When KNa₂Mg₂H₇ in #139 is calculated with r2SCAN+rVV10, the in-plane (ab) electron effective mass is 0.47 m_e and the effective electron mass in the c direction is 0.52 m_e.